First-principles data

rev-vdW-DF2 predicts that Ru(CH₂CHCH₂)₂_ads on ruthenium (0001) has a minimum Ru-Ru bond length between adsorbate and surface of 2.37 Å, a nearest-neighbour C_ads–Ru_surf distance of 2.16 Å, a r_max(C–C), adsorbate-internal bonds of 1.46 Å, a maximum Ru-C bond length within the adsorbate of 2.20 Å, an adsorbate Ru–H bond length of 1.87 Å and an adsorbate C–H bond length of 1.17 Å.